monoclinic BaGeSiS₄ (P2₁/m) by r2SCAN+rVV10 → isochoric specific heat at 298 K 0.420 J/(g K)
monoclinic strontium selenate (SrSeO₄) (P2₁/c), holes in the valence band by r2SCAN with spin–orbit coupling (remark: The holes are so heavy that they may hop rather than move in bands, which the calculation assumes) → Seebeck coefficient at 900 K (doping 1e+18 per cm³) 859 μV/K, Seebeck coefficient at 900 K (doping 1e+19 per cm³) 661 μV/K, Seebeck coefficient at 900 K (doping 1e+20 per cm³) 462 μV/K, Seebeck coefficient at 900 K (doping 1e+21 per cm³) 264 μV/K
orthorhombic dipotassium sulfate (K₂SO₄) (Pnma), n-type conduction by HSE06 with spin–orbit coupling → Seebeck coefficient at 600 K (doping 1e+18 per cm³) -497 μV/K, Seebeck coefficient at 600 K (doping 1e+19 per cm³) -301 μV/K, Seebeck coefficient at 600 K (doping 1e+20 per cm³) -126 μV/K
monoclinic SrInF₅ (C2/c), at 300 K by r2SCAN → frequency below which heat is carried (50%) 58 cm-1, frequency below which heat is carried (90%) 212 cm-1
hexagonal LaPdHg (P6̄2m) by r2SCAN → plasma energy 3.5 eV, root mean square Fermi speed 0.39 ×10⁶ m/s, states of both spins at Fermi level 0.71 per eV per atom, electron phonon coupling lambda 0.53, transport electron phonon coupling 0.53, phonon energy below which half of the transport coupling lies 9.4 meV
Tm2O2(CN2) (P-3m1), electrons by r2SCAN with spin–orbit coupling → Seebeck coefficient at 300 K (doping 1e+18 per cm³) -449 μV/K, Seebeck coefficient at 300 K (doping 1e+19 per cm³) -255 μV/K, Seebeck coefficient at 300 K (doping 1e+20 per cm³) -96 μV/K, Seebeck coefficient at 300 K (doping 1e+21 per cm³) -31 μV/K
orthorhombic SrCaMgAsP (Cmc2₁) by r2SCAN+rVV10 → nearest neighbours (Mg–P) 2.55 Å, nearest neighbours (Mg–As) 2.72 Å, nearest neighbours (Ca–P) 2.86 Å, nearest neighbours (Sr–P) 3.08 Å
tetragonal Ba₄In₂Se₂S₅ (P4/mbm), at 600 K by r2SCAN+rVV10 → median free path (heat carriers) 11 nm, median speed (heat carriers) 1.9 km/s, median lifetime (heat carriers) 5.5 ps